Relaxed structures from a DFT study of the fcc Rh(111) / about 10 Å of melt-quenched Ti2ON / fcc Rh(111) junction

They can include metastable forms and reference structures, such as a clean host or a free molecule. Learned potentials proposed many of the starting structures, and made any amorphous part.

The stack (N17O17Rh120Ti34), relaxed in r2SCAN under constraints:
188
Lattice="9.31 0 0 -4.655 8.0627 0 0 0 44" pbc="T T F"
Rh 3.103 0 6.5
Rh 7.758 0 6.5
Rh 0.776 1.344 6.5
Rh 5.431 1.344 6.5
Rh -1.552 2.688 6.5
Rh 3.103 2.688 6.5
Rh 0.776 4.031 6.5
Rh 5.431 4.031 6.5
Rh -1.552 5.375 6.5
Rh 3.103 5.375 6.5
Rh -3.879 6.719 6.5
Rh 0.776 6.719 6.5
Rh 1.552 0 8.694
Rh 6.207 0 8.694
Rh -0.776 1.344 8.694
Rh 3.879 1.344 8.694
Rh 1.552 2.688 8.694
Rh 6.207 2.688 8.694
Rh -0.776 4.031 8.694
Rh 3.879 4.031 8.694
Rh -3.103 5.375 8.694
Rh 1.552 5.375 8.694
Rh -0.776 6.719 8.694
Rh 3.879 6.719 8.694
Rh 4.662 0.001 10.849
Rh -0.002 5.369 10.845
Rh 2.333 6.719 10.85
Rh 0.005 0.008 10.868
Rh 2.32 1.346 10.855
Rh 6.999 1.347 10.871
Rh 0.001 2.68 10.867
Rh 4.652 2.683 10.855
Rh 2.331 4.026 10.872
Rh 6.981 4.026 10.851
Rh 4.654 5.383 10.859
Rh -2.334 6.728 10.851
Rh 3.099 0.025 13.033
Rh 5.446 1.354 13.041
Rh 0.772 4.035 13.05
Rh 5.403 4.01 13.023
Rh -1.565 5.368 13.002
Rh 0.784 6.709 13.005
Rh 0.777 1.338 13.109
Rh -1.55 2.687 13.103
Rh 3.107 2.696 13.076
Rh 3.122 5.381 13.063
Rh -3.883 6.731 13.074
Rh 3.112 8.061 13.075
Rh 6.221 0.016 15.241
Rh 3.887 1.299 15.241
Rh 6.174 5.322 15.171
Rh 1.596 5.355 15.234
Rh -0.848 6.718 15.166
Rh 1.512 2.701 15.307
Rh -0.75 4.055 15.314
Rh 6.203 2.718 15.391
Rh 3.873 6.774 15.403
Rh 3.879 4 15.5
Rh -0.769 1.338 15.558
Rh -3.072 8.06 15.552
Ti 0.535 6.611 17.12
Ti 6.445 1.272 17.328
Ti 2.875 2.103 17.289
Ti -2.305 5.975 17.285
Ti 3.203 5.493 17.446
Ti -0.305 3.091 17.485
Ti 0.392 0.001 17.574
Ti 5.259 3.876 17.76
N 5.16 6 18.06
O 0.875 4.919 18.164
O 1.146 1.808 18.252
O 4.715 1.826 18.257
O -1.83 4.237 18.282
N -1.039 7.004 18.385
O 1.645 7.669 18.452
O 3.191 3.715 18.643
O 7.806 1.774 18.728
Ti -0.719 5.407 19.491
Ti 4.632 0.048 19.628
O 5.484 3.991 19.839
Ti 1.824 4.479 19.904
O 3.156 6.056 19.91
Ti 7.53 0.144 19.984
N -4.386 7.959 19.996
Ti 5.16 6.024 20.09
Ti 1.106 1.541 20.268
Ti 4.167 2.643 20.26
Ti 7.254 3.079 20.26
O 0.094 3.435 20.26
N 2.989 1.054 20.453
N 5.917 1.439 20.553
O 0.691 6.356 20.562
N -1.964 5.396 20.91
N 2.789 3.776 21.483
Ti 2.618 5.88 21.916
O 2.895 7.938 21.998
Ti -0.526 6.47 22.119
O 0.924 1.481 22.255
O 7.239 3.04 22.299
N 4.634 5.683 22.282
Ti 6.132 1.31 22.448
Ti 2.951 0.893 22.456
Ti -2.796 5.136 22.654
Ti -4.308 7.615 22.852
Ti 1.349 3.389 23.006
N 0.939 5.49 23.04
N -2.367 7.115 22.968
Ti 3.97 3.755 23.073
N 4.732 0.149 23.18
N 2.849 2.277 24.034
Ti -1.449 3.072 24.167
O 5.838 2.304 24.496
Ti 1.007 6.917 24.46
N -2.092 4.821 24.647
N -4.287 7.699 24.734
N 0.395 3.221 24.809
O 2.522 7.926 24.79
O 4.101 4.63 24.866
Ti 4.14 1.177 25.05
Ti -2.511 6.755 25.139
Ti 2.395 3.686 25.637
N -0.648 7.12 25.556
N 1.72 5.539 25.748
Ti 3.605 6.448 25.673
Ti 0.482 1.362 25.771
Ti 5.687 4.05 25.832
Ti -0.266 4.997 25.812
Ti 6.873 1.285 26.042
Rh 3.888 1.753 27.311
Rh -3.177 5.733 27.625
Rh 1.594 0.331 27.739
Rh -0.816 7.09 27.662
Rh 1.535 2.97 27.822
Rh 1.556 5.692 27.822
Rh 3.858 7.104 27.839
Rh -0.761 1.692 27.866
Rh 6.166 3.015 27.945
Rh -0.847 4.333 27.942
Rh 3.869 4.355 27.891
Rh 6.116 0.286 27.954
Rh 2.315 1.672 30.026
Rh -0.036 5.72 30.035
Rh -2.355 7.044 30.029
Rh -0.014 0.348 30.082
Rh 4.578 0.346 30.06
Rh 6.944 1.653 30.146
Rh -0.034 3.018 30.102
Rh 4.613 3.008 30.078
Rh -2.375 4.381 30.104
Rh 2.285 4.361 30.078
Rh 4.635 5.721 30.052
Rh 2.297 7.041 30.079
Rh 3.06 0.335 32.254
Rh 7.728 0.324 32.28
Rh 0.747 1.681 32.277
Rh 5.379 1.678 32.277
Rh -1.597 3.023 32.279
Rh 3.061 3.021 32.262
Rh 0.74 4.371 32.268
Rh 5.385 4.372 32.275
Rh -1.588 5.717 32.268
Rh 3.07 5.706 32.268
Rh 0.731 7.05 32.256
Rh -3.908 7.055 32.258
Rh 1.516 0.335 34.434
Rh 6.171 0.335 34.434
Rh -0.812 1.678 34.434
Rh 3.843 1.678 34.434
Rh 1.516 3.022 34.434
Rh 6.171 3.022 34.434
Rh -0.812 4.366 34.434
Rh 3.843 4.366 34.434
Rh -3.139 5.71 34.434
Rh 1.516 5.71 34.434
Rh -0.812 7.054 34.434
Rh 3.843 7.054 34.434
Rh -0.036 0.335 36.628
Rh 4.619 0.335 36.628
Rh 2.292 1.678 36.628
Rh 6.947 1.678 36.628
Rh -0.036 3.022 36.628
Rh 4.619 3.022 36.628
Rh -2.363 4.366 36.628
Rh 2.292 4.366 36.628
Rh -0.036 5.71 36.628
Rh 4.619 5.71 36.628
Rh -2.363 7.054 36.628
Rh 2.292 7.054 36.628

The stack (N17O17Rh120Ti34), relaxed in r2SCAN under constraints:
188
Lattice="9.31 0 0 -4.655 8.0627 0 0 0 44" pbc="T T F"
Rh 3.103 0 6.5
Rh 7.758 0 6.5
Rh 0.776 1.344 6.5
Rh 5.431 1.344 6.5
Rh -1.552 2.688 6.5
Rh 3.103 2.688 6.5
Rh 0.776 4.031 6.5
Rh 5.431 4.031 6.5
Rh -1.552 5.375 6.5
Rh 3.103 5.375 6.5
Rh -3.879 6.719 6.5
Rh 0.776 6.719 6.5
Rh 1.552 0 8.694
Rh 6.207 0 8.694
Rh -0.776 1.344 8.694
Rh 3.879 1.344 8.694
Rh 1.552 2.688 8.694
Rh 6.207 2.688 8.694
Rh -0.776 4.031 8.694
Rh 3.879 4.031 8.694
Rh -3.103 5.375 8.694
Rh 1.552 5.375 8.694
Rh -0.776 6.719 8.694
Rh 3.879 6.719 8.694
Rh -0.004 0.009 10.844
Rh 4.652 5.369 10.845
Rh -2.326 6.722 10.85
Rh 4.663 0.001 10.868
Rh 2.337 1.347 10.855
Rh 6.982 1.347 10.862
Rh 0.003 2.696 10.852
Rh 4.653 2.686 10.871
Rh -2.323 4.034 10.857
Rh 2.322 4.024 10.865
Rh 0.009 5.378 10.878
Rh 2.322 6.711 10.856
Rh 0.79 1.378 13.033
Rh -1.553 2.692 13.022
Rh 3.095 5.34 13.019
Rh 5.412 6.741 12.998
Rh -1.524 8.055 13.034
Rh 3.072 8.053 13.039
Rh 5.439 1.347 13.097
Rh 3.079 2.681 13.103
Rh 0.796 4.019 13.129
Rh 5.442 4.028 13.051
Rh -1.536 5.379 13.066
Rh 0.791 6.726 13.108
Rh 1.534 0.046 15.184
Rh -0.749 1.298 15.176
Rh -3.128 5.433 15.175
Rh 3.839 6.694 15.211
Rh 3.872 1.387 15.32
Rh 3.877 3.991 15.307
Rh -0.766 4.053 15.306
Rh -0.747 6.691 15.303
Rh 6.188 2.722 15.426
Rh 1.558 5.355 15.442
Rh 6.225 0.052 15.594
Rh 1.449 2.623 15.954
Ti -1.265 2.509 17.164
Ti 4.694 7.655 17.227
Ti 2.891 0.05 17.288
Ti 3.181 4.9 17.4
Ti 6.322 4.9 17.389
N -0.483 6.66 17.366
Ti 4.886 2.272 17.557
Ti 0.41 4.774 17.665
Ti 1.402 7.401 17.759
O -0.47 1.189 18.321
N -3.057 6.904 18.317
O 3.317 6.705 18.423
N 4.806 4.167 18.505
O 3.248 1.556 18.628
Ti 1.385 2.122 18.61
N 1.982 3.91 18.741
O -1.465 4.313 18.653
O 5.844 1.007 18.784
O 0.677 6.067 19.251
Ti -1.361 6.265 19.381
Ti 4.89 5.953 19.486
Ti 3.611 3.403 19.899
Ti 8.275 0.933 20.151
N 0.869 1.307 20.484
Ti -1.821 3.505 20.497
Ti 5.217 1.116 20.797
N -2.792 5.883 20.796
O 2.217 7.843 20.915
N 5.606 3.095 20.995
O 3.484 5.04 20.997
Ti 1.039 6.099 21.099
O 3.352 1.864 21.305
N -0.562 7.284 21.265
N -0.152 4.404 21.442
Ti 2.278 0.147 21.516
Ti 0.469 2.569 21.931
N 7.968 1.973 22.042
Ti 5.295 4.871 21.956
Ti -1.441 5.573 22.333
O 5.512 1.053 22.873
N 4.407 6.673 22.886
Ti 2.811 7.964 22.885
O 1.347 1.064 23.091
Ti 6.404 2.723 23.053
Ti 3.082 5.165 23.147
N 1.574 6.386 23.074
O 1.797 3.565 23.156
Ti 3.137 2.139 23.272
O 4.368 3.598 23.348
Ti -0.022 7.465 23.39
O 6.586 4.666 23.482
Ti -4.047 7.689 24.214
N -0.788 5.921 24.419
Ti 0.825 4.871 24.515
N 8.132 0.208 24.761
O 3.135 1.791 25.108
N 6.566 2.633 25.076
O 2.732 5.31 25.151
O 5.067 0.046 25.283
N -0.026 3.35 25.312
Ti -1.92 4.497 25.414
N -3.26 6.516 25.637
Ti 8.162 1.827 25.901
Ti 4.988 1.95 26.01
Ti -1.312 7.173 26.028
Ti 2.094 7.217 25.961
Ti 4.503 5.295 26.114
Ti 1.768 2.711 26.214
Rh -3.466 6.96 27.786
Rh 5.83 4.266 27.923
Rh -1.164 5.59 27.893
Rh 8.103 0.254 28.038
Rh 1.083 1.508 27.968
Rh 3.519 2.991 28.03
Rh 3.478 0.299 28.132
Rh 5.848 1.574 28.06
Rh -1.195 2.988 28.11
Rh 1.138 4.333 28.093
Rh 3.47 5.694 28.128
Rh 1.135 6.94 28.065
Rh 1.929 2.937 30.247
Rh -2.713 5.626 30.182
Rh 1.929 0.248 30.262
Rh 6.595 0.232 30.304
Rh -0.399 1.614 30.287
Rh 4.272 1.616 30.308
Rh 6.587 2.943 30.295
Rh -0.38 4.295 30.311
Rh 4.27 4.292 30.29
Rh 1.931 5.621 30.334
Rh -0.416 6.979 30.31
Rh 4.29 6.989 30.261
Rh 0.38 0.253 32.466
Rh 5.036 0.258 32.482
Rh 2.703 1.604 32.469
Rh 7.363 1.598 32.488
Rh 0.382 2.942 32.487
Rh 5.044 2.953 32.48
Rh -1.951 4.298 32.472
Rh 2.707 4.283 32.482
Rh 0.37 5.637 32.497
Rh 5.045 5.638 32.467
Rh -1.955 6.974 32.476
Rh 2.716 6.972 32.487
Rh 3.485 0.258 34.645
Rh 8.14 0.258 34.645
Rh 1.158 1.601 34.645
Rh 5.813 1.601 34.645
Rh -1.17 2.945 34.645
Rh 3.485 2.945 34.645
Rh 1.158 4.289 34.645
Rh 5.813 4.289 34.645
Rh -1.17 5.633 34.645
Rh 3.485 5.633 34.645
Rh -3.497 6.977 34.645
Rh 1.158 6.977 34.645
Rh 1.934 0.258 36.84
Rh 6.589 0.258 36.84
Rh -0.394 1.601 36.84
Rh 4.261 1.601 36.84
Rh 1.934 2.945 36.84
Rh 6.589 2.945 36.84
Rh -0.394 4.289 36.84
Rh 4.261 4.289 36.84
Rh -2.721 5.633 36.84
Rh 1.934 5.633 36.84
Rh -0.394 6.977 36.84
Rh 4.261 6.977 36.84

The stack (N17O17Rh120Ti34), relaxed in r2SCAN under constraints:
188
Lattice="9.31 0 0 -4.655 8.0627 0 0 0 44" pbc="T T F"
Rh 3.103 0 6.5
Rh 7.758 0 6.5
Rh 0.776 1.344 6.5
Rh 5.431 1.344 6.5
Rh -1.552 2.688 6.5
Rh 3.103 2.688 6.5
Rh 0.776 4.031 6.5
Rh 5.431 4.031 6.5
Rh -1.552 5.375 6.5
Rh 3.103 5.375 6.5
Rh -3.879 6.719 6.5
Rh 0.776 6.719 6.5
Rh 1.552 0 8.694
Rh 6.207 0 8.694
Rh -0.776 1.344 8.694
Rh 3.879 1.344 8.694
Rh 1.552 2.688 8.694
Rh 6.207 2.688 8.694
Rh -0.776 4.031 8.694
Rh 3.879 4.031 8.694
Rh -3.103 5.375 8.694
Rh 1.552 5.375 8.694
Rh -0.776 6.719 8.694
Rh 3.879 6.719 8.694
Rh 4.651 0 10.844
Rh 4.656 2.695 10.844
Rh 2.325 4.035 10.846
Rh 2.327 6.727 10.846
Rh 0.004 0.01 10.871
Rh 2.326 1.341 10.859
Rh 6.999 1.345 10.861
Rh 0.017 2.686 10.874
Rh -2.317 4.033 10.867
Rh -0.003 5.362 10.861
Rh 4.669 5.378 10.856
Rh -2.32 6.723 10.873
Rh 5.418 1.363 12.995
Rh 3.08 2.683 13.017
Rh 5.43 4.014 13.047
Rh 3.116 5.415 13
Rh 0.758 6.687 13.01
Rh 7.762 0.015 13.086
Rh 0.784 1.362 13.121
Rh -1.51 2.704 13.065
Rh 0.778 4.011 13.084
Rh -1.555 5.371 13.109
Rh -3.873 6.736 13.085
Rh -1.551 8.044 13.062
Rh 1.391 8.038 15.132
Rh 3.839 1.373 15.215
Rh 6.301 2.546 15.235
Rh 3.698 4.037 15.157
Rh 1.524 5.371 15.248
Rh 1.555 0.04 15.3
Rh 6.177 5.347 15.27
Rh 3.889 6.688 15.279
Rh -0.703 1.359 15.543
Rh -0.769 4.013 15.519
Rh -0.81 6.689 15.488
Rh 1.578 2.66 16.103
Ti 5.07 3.407 16.898
Ti 2.294 7.939 17.198
N 3.83 6.787 17.284
Ti 3.349 0.294 17.466
Ti 0.884 5.186 17.49
Ti -2.078 5.371 17.47
Ti 0.395 0.27 17.676
Ti -1.063 2.819 17.826
O -2.806 7.057 18.031
O 4.132 2.144 18.141
Ti 2.14 2.712 18.304
N 6.464 3.728 18.389
O 1.203 6.918 18.512
N 7.251 1.13 18.767
N -0.481 4.6 18.843
O 2.445 4.6 18.807
O 0.476 1.943 18.924
Ti 4.021 5.793 18.922
Ti 5.725 2.115 19.243
N 3.56 0.016 19.65
N 4.508 7.547 19.729
Ti -0.244 6.386 19.818
Ti -2.819 7.021 20.047
Ti 2.457 7.59 20.033
Ti -1.965 4.331 20.241
N 5.503 5.274 20.438
Ti -0.123 1.189 20.729
N 2.716 2.873 20.9
Ti 2.072 4.747 20.853
O 5.217 1.756 21.075
O 1.155 6.569 21.202
Ti 3.29 1.139 21.261
Ti 4.621 3.758 21.304
O -1.286 2.764 21.45
O -1.378 5.911 21.422
N 1.428 0.271 21.574
Ti 4.623 6.679 21.741
N 7.867 0.144 21.902
O 0.679 4.271 22.295
N 3.347 5.049 22.354
Ti 6.507 1.486 22.558
O 5.749 3.473 22.921
Ti 2.244 3.242 23.038
Ti -0.206 6.511 23.012
Ti 2.318 6.75 23.043
N 5.467 0.112 23.297
Ti -0.571 3.174 23.282
O 3.216 1.526 23.353
Ti 1.719 0.264 23.513
O 5.428 6.488 23.517
Ti 4.643 4.693 23.827
N 0.813 2.08 24.144
O 7.449 1.909 24.263
O -1.599 7.025 24.408
O -0.987 4.301 24.744
N 1.134 5.98 24.657
N 2.924 3.859 24.776
O 3.231 7.47 24.752
Ti 6.104 0.201 25.366
Ti 3.318 1.993 25.424
Ti -0.325 0.987 25.486
N 5.183 1.974 25.618
Ti 6.597 3.354 25.637
Ti 0.986 3.783 25.57
Ti -3.251 6.671 25.623
N 5.221 4.92 25.672
Ti 3.086 5.737 25.73
Ti -0.465 6.109 25.781
Rh 2.443 0.864 27.479
Rh 0.134 2.234 27.584
Rh 2.455 3.526 27.622
Rh 0.164 7.614 27.628
Rh 4.799 7.588 27.625
Rh 7.161 0.867 27.658
Rh 4.798 2.185 27.658
Rh 4.82 4.879 27.687
Rh 7.182 3.557 27.82
Rh 0.167 4.841 27.82
Rh -2.159 6.247 27.781
Rh 2.417 6.269 27.81
Rh 4.023 0.874 29.888
Rh 8.702 0.87 29.948
Rh 1.716 2.203 29.883
Rh 4.061 3.556 29.894
Rh 4.051 6.247 29.933
Rh -2.94 7.603 29.947
Rh 6.376 2.205 29.952
Rh -0.6 3.549 30.011
Rh 1.727 4.899 29.984
Rh 6.377 4.912 29.966
Rh -0.6 6.263 29.993
Rh 1.708 7.621 29.967
Rh 0.944 0.882 32.128
Rh 5.583 0.885 32.142
Rh 3.265 2.221 32.128
Rh 5.588 3.559 32.144
Rh 3.273 4.901 32.144
Rh 5.59 6.252 32.144
Rh -1.391 7.605 32.143
Rh 3.269 7.592 32.144
Rh 7.924 2.212 32.156
Rh 0.952 3.553 32.153
Rh -1.386 4.91 32.163
Rh 0.947 6.251 32.153
Rh 2.49 0.874 34.309
Rh 7.145 0.874 34.309
Rh 0.162 2.218 34.309
Rh 4.817 2.218 34.309
Rh 2.49 3.562 34.309
Rh 7.145 3.562 34.309
Rh 0.162 4.905 34.309
Rh 4.817 4.905 34.309
Rh -2.165 6.249 34.309
Rh 2.49 6.249 34.309
Rh 0.162 7.593 34.309
Rh 4.817 7.593 34.309
Rh 4.041 0.874 36.503
Rh 8.696 0.874 36.503
Rh 1.714 2.218 36.503
Rh 6.369 2.218 36.503
Rh -0.614 3.562 36.503
Rh 4.041 3.562 36.503
Rh 1.714 4.905 36.503
Rh 6.369 4.905 36.503
Rh -0.614 6.249 36.503
Rh 4.041 6.249 36.503
Rh -2.941 7.593 36.503
Rh 1.714 7.593 36.503

One of the parted halves (N17O17Rh72Ti34), relaxed in r2SCAN with the first 24 atoms held:
140
Lattice="9.31 0 0 -4.655 8.0627 0 0 0 44" pbc="T T F"
Rh 1.516 0.335 34.434
Rh 6.171 0.335 34.434
Rh -0.812 1.678 34.434
Rh 3.843 1.678 34.434
Rh 1.516 3.022 34.434
Rh 6.171 3.022 34.434
Rh -0.812 4.366 34.434
Rh 3.843 4.366 34.434
Rh -3.139 5.71 34.434
Rh 1.516 5.71 34.434
Rh -0.812 7.054 34.434
Rh 3.843 7.054 34.434
Rh -0.036 0.335 36.628
Rh 4.619 0.335 36.628
Rh 2.292 1.678 36.628
Rh 6.947 1.678 36.628
Rh -0.036 3.022 36.628
Rh 4.619 3.022 36.628
Rh -2.363 4.366 36.628
Rh 2.292 4.366 36.628
Rh -0.036 5.71 36.628
Rh 4.619 5.71 36.628
Rh -2.363 7.054 36.628
Rh 2.292 7.054 36.628
Rh -3.089 5.581 15.065
Rh -0.765 6.956 15.088
Rh 6.304 0.171 15.223
Rh 3.997 1.528 15.346
Rh 1.756 5.544 15.337
Rh -0.676 4.271 15.417
Rh 1.611 2.913 15.474
Rh 1.659 0.173 15.639
Rh 6.291 2.961 15.574
Rh 3.951 6.974 15.642
Rh -0.656 1.538 15.658
Rh 3.976 4.21 15.703
Ti 0.487 6.49 16.983
Ti -2.314 5.921 17.139
Ti 6.432 1.235 17.227
Ti 2.864 2.165 17.286
Ti -0.337 3.133 17.492
Ti 0.452 0.034 17.737
Ti 3.267 5.97 17.699
Ti 5.211 3.91 17.798
N 5.26 5.997 18.15
O 0.707 4.835 18.232
O 4.714 1.815 18.31
O -1.913 4.212 18.319
N -1.094 7.001 18.316
O 1.657 7.548 18.327
O 1.161 1.847 18.352
O 7.788 1.752 18.744
O 3.191 3.762 18.652
Ti 4.633 0.064 19.504
Ti -0.804 5.442 19.45
Ti 7.566 0.078 19.877
O 5.446 3.971 19.919
Ti 1.805 4.425 19.876
O 3.12 6.043 19.896
N -4.365 7.944 20.032
Ti 7.224 3.063 20.249
Ti 5.293 5.995 20.183
Ti 1.133 1.518 20.318
Ti 4.153 2.597 20.25
O 0.086 3.426 20.377
N 3.015 0.968 20.514
N 5.921 1.386 20.545
O 0.584 6.431 20.506
N -2.023 5.442 20.906
N 2.784 3.748 21.477
Ti 2.651 5.866 21.896
O 2.924 7.913 21.988
Ti -0.536 6.46 22.119
O 0.923 1.466 22.298
O 7.183 3.032 22.295
N 4.65 5.665 22.286
Ti 6.181 1.258 22.422
Ti 2.949 0.894 22.513
Ti -2.782 5.126 22.699
Ti -4.315 7.607 22.872
Ti 1.33 3.413 22.984
N 0.946 5.501 22.997
N -2.362 7.113 23.007
Ti 3.965 3.752 23.068
N 4.738 0.141 23.152
N 2.866 2.282 24.049
Ti -1.443 3.062 24.163
Ti 1.014 6.911 24.448
O 5.857 2.286 24.529
N -2.082 4.81 24.667
N 0.403 3.226 24.797
N -4.286 7.698 24.75
O 2.529 7.916 24.771
O 4.11 4.624 24.868
Ti 4.16 1.174 25.074
Ti -2.504 6.753 25.161
Ti 2.401 3.685 25.628
N -0.636 7.116 25.553
N 1.725 5.538 25.734
Ti 3.609 6.44 25.675
Ti 0.497 1.368 25.767
Ti 5.69 4.037 25.839
Ti -0.26 4.991 25.812
Ti 6.9 1.27 26.04
Rh 3.885 1.754 27.322
Rh -3.176 5.732 27.637
Rh 1.596 0.329 27.741
Rh -0.811 7.087 27.658
Rh 1.537 2.97 27.82
Rh 1.559 5.69 27.816
Rh 3.858 7.104 27.839
Rh 6.117 0.285 27.948
Rh -0.753 1.691 27.866
Rh 6.17 3.011 27.946
Rh -0.845 4.333 27.942
Rh 3.871 4.356 27.891
Rh 2.316 1.672 30.026
Rh -0.034 5.72 30.033
Rh -2.353 7.043 30.029
Rh -0.013 0.347 30.082
Rh 4.579 0.346 30.058
Rh 6.946 1.651 30.145
Rh -0.033 3.018 30.102
Rh 4.615 3.007 30.079
Rh -2.374 4.38 30.104
Rh 2.286 4.362 30.077
Rh 4.636 5.72 30.052
Rh 2.297 7.041 30.077
Rh 3.06 0.335 32.254
Rh 7.728 0.323 32.28
Rh 0.747 1.681 32.277
Rh 5.379 1.677 32.277
Rh -1.597 3.022 32.279
Rh 3.061 3.021 32.262
Rh 0.741 4.371 32.268
Rh 5.386 4.372 32.275
Rh -1.587 5.717 32.267
Rh 3.07 5.706 32.267
Rh 0.732 7.05 32.255
Rh -3.908 7.054 32.258

One of the parted halves (N17O17Rh72Ti34, net moment 4.8 μB), relaxed in r2SCAN with the first 24 atoms held:
140
Lattice="9.31 0 0 -4.655 8.0627 0 0 0 44" pbc="T T F"
Rh 1.516 0.335 34.434
Rh 6.171 0.335 34.434
Rh -0.812 1.678 34.434
Rh 3.843 1.678 34.434
Rh 1.516 3.022 34.434
Rh 6.171 3.022 34.434
Rh -0.812 4.366 34.434
Rh 3.843 4.366 34.434
Rh -3.139 5.71 34.434
Rh 1.516 5.71 34.434
Rh -0.812 7.054 34.434
Rh 3.843 7.054 34.434
Rh -0.036 0.335 36.628
Rh 4.619 0.335 36.628
Rh 2.292 1.678 36.628
Rh 6.947 1.678 36.628
Rh -0.036 3.022 36.628
Rh 4.619 3.022 36.628
Rh -2.363 4.366 36.628
Rh 2.292 4.366 36.628
Rh -0.036 5.71 36.628
Rh 4.619 5.71 36.628
Rh -2.363 7.054 36.628
Rh 2.292 7.054 36.628
Rh -3.085 5.59 15.048
Rh -0.758 6.96 15.077
Rh 6.311 0.175 15.214
Rh 4.004 1.533 15.336
Rh 1.765 5.548 15.326
Rh -0.669 4.276 15.407
Rh 1.619 2.918 15.463
Rh 1.667 0.175 15.63
Rh -0.648 1.543 15.647
Rh 6.299 2.967 15.573
Rh 3.96 6.979 15.632
Rh 3.985 4.216 15.697
Ti 0.494 6.481 16.972
Ti -2.306 5.909 17.122
Ti 6.425 1.236 17.216
Ti 2.868 2.171 17.276
Ti -0.331 3.124 17.483
Ti 0.46 0.033 17.731
Ti 3.278 5.974 17.695
Ti 5.214 3.905 17.808
N 5.273 5.995 18.142
O 0.707 4.829 18.228
O 1.17 1.846 18.343
O 4.71 1.814 18.302
O -1.903 4.201 18.32
N -1.089 6.993 18.296
O 1.661 7.544 18.313
O 3.196 3.768 18.641
O 7.805 1.728 18.724
Ti -0.799 5.448 19.443
Ti 4.632 0.056 19.493
Ti 7.58 0.072 19.863
O 5.44 3.966 19.923
Ti 1.809 4.428 19.87
O 3.132 6.045 19.887
N -4.355 7.942 20.024
Ti 4.139 2.596 20.241
Ti 7.241 3.066 20.238
Ti 5.302 5.99 20.176
Ti 1.15 1.518 20.312
O 0.106 3.41 20.383
N 3.023 0.959 20.515
N 5.923 1.372 20.534
O 0.599 6.426 20.496
N -2.013 5.438 20.903
N 2.784 3.751 21.469
Ti 2.654 5.87 21.888
O 2.935 7.919 21.972
Ti -0.528 6.466 22.109
O 0.926 1.46 22.292
O 7.168 3.025 22.298
N 4.655 5.664 22.287
Ti 6.179 1.251 22.401
Ti 2.952 0.897 22.52
Ti -2.777 5.128 22.694
Ti -4.308 7.604 22.869
Ti 1.315 3.413 22.972
N 0.947 5.51 22.99
N -2.354 7.11 23.005
Ti 3.964 3.76 23.061
N 4.742 0.147 23.15
N 2.875 2.28 24.046
Ti -1.43 3.059 24.155
Ti 1.017 6.91 24.449
O 5.873 2.283 24.552
N -2.076 4.804 24.665
N -4.278 7.696 24.748
N 0.414 3.221 24.804
O 2.538 7.911 24.762
O 4.114 4.619 24.862
Ti 4.168 1.176 25.078
Ti -2.499 6.749 25.16
Ti 2.398 3.68 25.616
N -0.633 7.114 25.552
N 1.729 5.537 25.73
Ti 3.615 6.436 25.67
Ti 0.509 1.363 25.77
Ti 5.692 4.033 25.836
Ti -0.255 4.988 25.81
Ti 6.911 1.258 26.043
Rh 3.879 1.757 27.322
Rh -3.177 5.733 27.633
Rh 1.595 0.329 27.743
Rh -0.813 7.086 27.654
Rh 1.536 2.972 27.825
Rh 1.559 5.69 27.812
Rh 3.856 7.106 27.834
Rh 6.112 0.285 27.942
Rh -0.752 1.693 27.867
Rh 6.169 3.011 27.944
Rh -0.846 4.334 27.941
Rh 3.87 4.357 27.887
Rh 2.314 1.672 30.027
Rh -0.035 5.721 30.032
Rh 4.634 5.721 30.049
Rh -2.354 7.043 30.028
Rh -0.015 0.347 30.081
Rh 4.578 0.347 30.057
Rh 6.945 1.651 30.143
Rh -0.034 3.019 30.101
Rh 4.613 3.008 30.077
Rh -2.375 4.38 30.103
Rh 2.285 4.363 30.075
Rh 2.295 7.042 30.075
Rh 3.059 0.335 32.252
Rh 7.728 0.323 32.277
Rh 0.746 1.681 32.275
Rh 5.379 1.677 32.274
Rh -1.597 3.022 32.276
Rh 3.061 3.022 32.26
Rh 0.741 4.372 32.266
Rh 5.385 4.372 32.272
Rh -1.588 5.717 32.265
Rh 3.07 5.706 32.265
Rh 0.731 7.05 32.252
Rh -3.908 7.054 32.255
